formula  space group  system  method  result  observed
Zr3Ti3MnSb2  P-62m  -  r2SCAN  density 6.64 g/cm³; energy above the convex hull of competing phases 10 meV atom⁻¹; E<sub>coh</sub> 4.91 eV per atom; electronic density of states at the Fermi level N(E<sub>F</sub>) 0.69 per eV per atom  -
AuWSe<sub>3</sub>  P-1, triclinic  spin polarisation off  r²SCAN+rVV10  density 9.03 g/cm³; E<sub>coh</sub> 4.43 eV per atom; electronic density of states at the Fermi level N(E<sub>F</sub>) 0.036 per eV per atom  -
Co14Ni  P42/mnm  -  r2SCAN  density 9.00 g/cm³; energy above the convex hull of competing phases 61 meV atom⁻¹; E<sub>coh</sub> 4.67 eV per atom; electronic density of states at the Fermi level N(E<sub>F</sub>) 1.05 per eV per atom  -
Sc(AsF<sub>6</sub>)F<sub>2</sub>  P2<sub>1</sub>/c, monoclinic  -  r²SCAN+rVV10  density 3.22 g/cm³; energy above the convex hull of competing phases -2 meV atom⁻¹; E<sub>coh</sub> 4.50 eV per atom  -
Al<sub>2</sub>GeO<sub>5</sub>  Cmcm, orthorhombic  -  r2SCAN  density 4.35 g/cm³; energy above the convex hull of competing phases 58 meV atom⁻¹; E<sub>coh</sub> 5.86 eV per atom  -
LaMoN3  R3c  -  PBEsol  density 7.24 g/cm³; energy above the convex hull of competing phases -13 meV atom⁻¹  -
BaAg<sub>2</sub>MnO<sub>6</sub>  P-1, triclinic  -  r²SCAN+U  density 5.74 g/cm³; energy above the convex hull of competing phases 38 meV atom⁻¹  -
Cs<sub>2</sub>O  Fm-3m, cubic  -  r2SCAN  density 5.04 g/cm³; energy above the convex hull of competing phases 76 meV atom⁻¹; E<sub>coh</sub> 2.44 eV per atom  Cs2O (R-3m): cohesive energy = 173 kcal/mol (atomization energy per formula unit); Cs2O (hexagonal, R-3m): density = 4.65 g/cm³ (298 K)
BaZrSe2S  Pnma  -  r²SCAN+rVV10  density 5.31 g/cm³; energy above the convex hull of competing phases 9 meV atom⁻¹; E<sub>coh</sub> 5.36 eV per atom  -
K3Mn5Al2Ti2O18  P1  -  r²SCAN+rVV10  density 3.38 g/cm³; energy above the convex hull of competing phases 61 meV atom⁻¹; E<sub>coh</sub> 5.50 eV per atom  -
Zn3TiO5  Pca21  -  r2SCAN  density 5.23 g/cm³; energy above the convex hull of competing phases 24 meV atom⁻¹; E<sub>coh</sub> 4.77 eV per atom  -
SbAsTe<sub>3</sub>  C2/m, monoclinic  -  r²SCAN+rVV10  density 6.19 g/cm³; E<sub>coh</sub> 2.74 eV per atom  -
SrCu4O3  Cm  -  r2SCAN  density 5.82 g/cm³; energy above the convex hull of competing phases 40 meV atom⁻¹; E<sub>coh</sub> 4.36 eV per atom; electronic density of states at the Fermi level N(E<sub>F</sub>) 0.06 per eV per atom  -
MnMoN  Pmn21  -  PBEsol  density 8.45 g/cm³; energy above the convex hull of competing phases 97 meV atom⁻¹; electronic density of states at the Fermi level N(E<sub>F</sub>) 0.46 per eV per atom  -
LaScHfO5  C2/m  -  r2SCAN  density 6.78 g/cm³; energy above the convex hull of competing phases 59 meV atom⁻¹; E<sub>coh</sub> 7.36 eV per atom  -
TiMn<sub>2</sub>  R-3m, rhombohedral  -  r2SCAN  density 6.32 g/cm³; energy above the convex hull of competing phases 30 meV atom⁻¹; E<sub>coh</sub> 3.82 eV per atom; electronic density of states at the Fermi level N(E<sub>F</sub>) 0.64 per eV per atom  -